Simulation summary

monoclinic zirconium oxide (space group P2₁/c), C interstitial defect, charge +1, spin 1/2, about C1 symmetry, nucleus: Zr with 7 O at 2.07 to 2.37 Å and 1 C at 2.34 Å, 2.34 Å from the atom with the most spin; DD-PBE0 on HSE06 geometries (remark: this charge is never the stable one; the isotropic part is numerically unsure by about 3 MHz; the isotropic part lacks core polarization); isotropic component of the ⁹¹Zr hyperfine tensor 9.38 MHz